Simulation summary

Calculations on RbNbO(SO₄)₂ in Pnma, orthorhombic with DFT (r2SCAN) yield a conduction-band effective mass along b of 0.60 mₑ. Calculations on Sr₂CaAlO₄F in Fmmm, orthorhombic with DFT (r2SCAN) yield an electron effective mass along a of 0.44 mₑ, a conduction-band effective mass along b of 0.44 mₑ and an electron effective mass along c of 0.45 mₑ. Calculations on Ba2UZrO6 in C2/m with r²SCAN+U yield an electron effective mass along a of 1.4 mₑ, a conduction-band effective mass along b of 3.3 mₑ and an effective electron mass along c* of 36 mₑ. With r²SCAN+rVV10, we obtain for Na₂NpSbTe₄ in P2/m, monoclinic a conduction-band effective mass along b of 0.15 mₑ, an electron effective mass along a of 0.31 mₑ and an effective electron mass along c* of 0.60 mₑ. Calculations on Cs₂HgSb₄S₈ in P1̄, triclinic with r²SCAN+rVV10 yield a m_e* at 5° from [11̄0] of 0.59 mₑ, a m_e* at 17° from [110] of 1.4 mₑ and an effective mass of electrons at an angle of 5° to the crystallographic c axis of 5.8 mₑ. Calculations on RbBiBe2F8 in R32 with DFT (r2SCAN) yield a conduction-band effective mass parallel to the ab plane of 2.7 mₑ. With r²SCAN+rVV10, we obtain for V₄MoSe₁₀ in R3m, rhombohedral a conduction-band effective mass parallel to the ab plane of 0.86 mₑ. With r²SCAN+rVV10, we obtain for LiAlTeSe in Cc, monoclinic a conduction-band effective mass along b of 0.36 mₑ, an electron effective mass along a of 0.36 mₑ and an effective electron mass along c* of 0.49 mₑ.